Simulation summary

[r2SCAN with spin–orbit coupling] Sr3AlO4F in I4/mcm, no. 140, valence-band holes: absolute Seebeck coefficient S(T = 600 K) at doping level N = 1e+18 cm⁻³ = 765 μV K⁻¹, absolute Seebeck coefficient S(T = 600 K) at doping level N = 1e+19 cm⁻³ = 567 μV K⁻¹, absolute Seebeck coefficient S(T = 600 K) at doping level N = 1e+20 cm⁻³ = 369 μV K⁻¹, absolute Seebeck coefficient S(T = 600 K) at doping level N = 1e+21 cm⁻³ = 176 μV K⁻¹
[HSE06 with spin–orbit coupling] Y2TeS2 in Immm, holes: absolute Seebeck coefficient S(T = 600 K) at doping level N = 1e+18 cm⁻³ = 651 μV K⁻¹, absolute Seebeck coefficient S(T = 600 K) at doping level N = 1e+19 cm⁻³ = 455 μV K⁻¹, absolute Seebeck coefficient S(T = 600 K) at doping level N = 1e+20 cm⁻³ = 274 μV K⁻¹, absolute Seebeck coefficient S(T = 600 K) at doping level N = 1e+21 cm⁻³ = 130 μV K⁻¹
[r2SCAN with spin–orbit coupling] K2Li(NH2)3 in P4_2/m, no. 84, n-type carriers: absolute Seebeck coefficient S(T = 600 K) at doping level N = 1e+18 cm⁻³ = -502 μV K⁻¹, absolute Seebeck coefficient S(T = 600 K) at doping level N = 1e+19 cm⁻³ = -306 μV K⁻¹, absolute Seebeck coefficient S(T = 600 K) at doping level N = 1e+20 cm⁻³ = -132 μV K⁻¹
[r2SCAN with spin–orbit coupling] Sr3MgPdO6 in R-3c, electrons (remark: The electrons are so heavy that they may hop rather than move in bands, which the calculation assumes): absolute Seebeck coefficient S(T = 600 K) at doping level N = 1e+18 cm⁻³ = -873 μV K⁻¹, absolute Seebeck coefficient S(T = 600 K) at doping level N = 1e+19 cm⁻³ = -674 μV K⁻¹, absolute Seebeck coefficient S(T = 600 K) at doping level N = 1e+20 cm⁻³ = -476 μV K⁻¹, absolute Seebeck coefficient S(T = 600 K) at doping level N = 1e+21 cm⁻³ = -276 μV K⁻¹
[HSE06 with spin–orbit coupling] wurtzite InSb in P63mc, electrons: absolute Seebeck coefficient S(T = 600 K) at doping level N = 1e+18 cm⁻³ = -128 μV K⁻¹, absolute Seebeck coefficient S(T = 600 K) at doping level N = 1e+19 cm⁻³ = -75 μV K⁻¹
[r2SCAN with spin–orbit coupling] HfZnPN in R-3m, holes (remark: The undoped crystal's own electrons and holes change the coefficient by 10 μV/K or more up to 10¹⁹ per cm³ at 600 K and up to 10²⁰ at 900 K, and the second set's often at heavier doping and lower temperature too. Those values hang on the gap, and on giving electrons and holes the same relaxation time. r2SCAN usually makes a gap too narrow. HSE06 gives these bands a gap of 0.78 eV): absolute Seebeck coefficient S(T = 600 K) at doping level N = 1e+18 cm⁻³ = 159 μV K⁻¹, absolute Seebeck coefficient S(T = 600 K) at doping level N = 1e+19 cm⁻³ = 312 μV K⁻¹, absolute Seebeck coefficient S(T = 600 K) at doping level N = 1e+20 cm⁻³ = 174 μV K⁻¹, absolute Seebeck coefficient S(T = 600 K) at doping level N = 1e+21 cm⁻³ = 38 μV K⁻¹
[HSE06 with spin–orbit coupling] calcium oxide CaO2 in C2/c, no. 15, n-type carriers: absolute Seebeck coefficient S(T = 600 K) at doping level N = 1e+18 cm⁻³ = -731 μV K⁻¹, absolute Seebeck coefficient S(T = 600 K) at doping level N = 1e+19 cm⁻³ = -533 μV K⁻¹, absolute Seebeck coefficient S(T = 600 K) at doping level N = 1e+20 cm⁻³ = -337 μV K⁻¹, absolute Seebeck coefficient S(T = 600 K) at doping level N = 1e+21 cm⁻³ = -153 μV K⁻¹
[r2SCAN with spin–orbit coupling] AgInGeS4 in I-4, no. 82, n-type carriers: absolute Seebeck coefficient S(T = 600 K) at doping level N = 1e+18 cm⁻³ = -416 μV K⁻¹, absolute Seebeck coefficient S(T = 600 K) at doping level N = 1e+19 cm⁻³ = -226 μV K⁻¹, absolute Seebeck coefficient S(T = 600 K) at doping level N = 1e+20 cm⁻³ = -79 μV K⁻¹
[r2SCAN with spin–orbit coupling] Mg2PN3 in Cmc21, holes: absolute Seebeck coefficient S(T = 600 K) at doping level N = 1e+18 cm⁻³ = 700 μV K⁻¹, absolute Seebeck coefficient S(T = 600 K) at doping level N = 1e+19 cm⁻³ = 502 μV K⁻¹, absolute Seebeck coefficient S(T = 600 K) at doping level N = 1e+20 cm⁻³ = 307 μV K⁻¹, absolute Seebeck coefficient S(T = 600 K) at doping level N = 1e+21 cm⁻³ = 136 μV K⁻¹
[r2SCAN with spin–orbit coupling] lanthanum bismuth telluride La3BiTe3 in R-3, no. 148, n-type carriers (remark: The undoped crystal's own electrons and holes change the coefficient by 10 μV/K or more up to 10¹⁹ per cm³ at 600 K and up to 10²⁰ at 900 K, and the second set's often at heavier doping and lower temperature too. Those values hang on the gap, and on giving electrons and holes the same relaxation time. r2SCAN usually makes a gap too narrow. HSE06 gives these bands a gap of 0.49 eV): absolute Seebeck coefficient S(T = 600 K) at doping level N = 1e+18 cm⁻³ = -164 μV K⁻¹, absolute Seebeck coefficient S(T = 600 K) at doping level N = 1e+19 cm⁻³ = -336 μV K⁻¹, absolute Seebeck coefficient S(T = 600 K) at doping level N = 1e+20 cm⁻³ = -188 μV K⁻¹, absolute Seebeck coefficient S(T = 600 K) at doping level N = 1e+21 cm⁻³ = -64 μV K⁻¹
[r2SCAN with spin–orbit coupling] PbFCl-type BaClF, valence-band holes: absolute Seebeck coefficient S(T = 600 K) at doping level N = 1e+18 cm⁻³ = 773 μV K⁻¹, absolute Seebeck coefficient S(T = 600 K) at doping level N = 1e+19 cm⁻³ = 575 μV K⁻¹, absolute Seebeck coefficient S(T = 600 K) at doping level N = 1e+20 cm⁻³ = 379 μV K⁻¹, absolute Seebeck coefficient S(T = 600 K) at doping level N = 1e+21 cm⁻³ = 201 μV K⁻¹
[HSE06 with spin–orbit coupling] platinum aluminum tantalum oxide PtAlTaO6 in P4_2nm, no. 102, valence-band holes: absolute Seebeck coefficient S(T = 600 K) at doping level N = 1e+18 cm⁻³ = 797 μV K⁻¹, absolute Seebeck coefficient S(T = 600 K) at doping level N = 1e+19 cm⁻³ = 599 μV K⁻¹, absolute Seebeck coefficient S(T = 600 K) at doping level N = 1e+20 cm⁻³ = 400 μV K⁻¹, absolute Seebeck coefficient S(T = 600 K) at doping level N = 1e+21 cm⁻³ = 201 μV K⁻¹
[r2SCAN with spin–orbit coupling] calcium palladium oxide CaPd3O4 in Pm-3n, no. 223, valence-band holes (remark: The undoped crystal's own electrons and holes change the coefficient by 10 μV/K or more up to 10²⁰ per cm³ at 300 K, up to 10²¹ at 600 K and up to 10²¹ at 900 K, and the second set's often at heavier doping and lower temperature too. Those values, of which some even have their sign reversed, hang on the overlap, and on giving electrons and holes the same relaxation time. r2SCAN can close a real gap): absolute Seebeck coefficient S(T = 600 K) at doping level N = 1e+18 cm⁻³ = 19 μV K⁻¹, absolute Seebeck coefficient S(T = 600 K) at doping level N = 1e+19 cm⁻³ = 21 μV K⁻¹, absolute Seebeck coefficient S(T = 600 K) at doping level N = 1e+20 cm⁻³ = 32 μV K⁻¹, absolute Seebeck coefficient S(T = 600 K) at doping level N = 1e+21 cm⁻³ = 92 μV K⁻¹
[HSE06 with spin–orbit coupling] wurtzite-derived Zn3MoN4, valence-band holes: absolute Seebeck coefficient S(T = 600 K) at doping level N = 1e+18 cm⁻³ = 649 μV K⁻¹, absolute Seebeck coefficient S(T = 600 K) at doping level N = 1e+19 cm⁻³ = 451 μV K⁻¹, absolute Seebeck coefficient S(T = 600 K) at doping level N = 1e+20 cm⁻³ = 263 μV K⁻¹, absolute Seebeck coefficient S(T = 600 K) at doping level N = 1e+21 cm⁻³ = 124 μV K⁻¹
[r2SCAN with spin–orbit coupling] cesium palladium antimonide Cs2PdSb2 in Cmcm, no. 63, valence-band holes (remark: The undoped crystal's own electrons and holes change the coefficient by 10 μV/K or more up to 10¹⁹ per cm³ at 900 K, and the second set's often at heavier doping and lower temperature too. Those values, of which some even have their sign reversed, hang on the gap, and on giving electrons and holes the same relaxation time. HSE06 gives these bands a gap of 1.23 eV): absolute Seebeck coefficient S(T = 600 K) at doping level N = 1e+18 cm⁻³ = 723 μV K⁻¹, absolute Seebeck coefficient S(T = 600 K) at doping level N = 1e+19 cm⁻³ = 533 μV K⁻¹, absolute Seebeck coefficient S(T = 600 K) at doping level N = 1e+20 cm⁻³ = 336 μV K⁻¹, absolute Seebeck coefficient S(T = 600 K) at doping level N = 1e+21 cm⁻³ = 148 μV K⁻¹
[r2SCAN with spin–orbit coupling] strontium calcium telluride Sr5CaTe6 in C2/m, no. 12, n-type carriers: absolute Seebeck coefficient S(T = 600 K) at doping level N = 1e+18 cm⁻³ = -572 μV K⁻¹, absolute Seebeck coefficient S(T = 600 K) at doping level N = 1e+19 cm⁻³ = -375 μV K⁻¹, absolute Seebeck coefficient S(T = 600 K) at doping level N = 1e+20 cm⁻³ = -187 μV K⁻¹, absolute Seebeck coefficient S(T = 600 K) at doping level N = 1e+21 cm⁻³ = -53 μV K⁻¹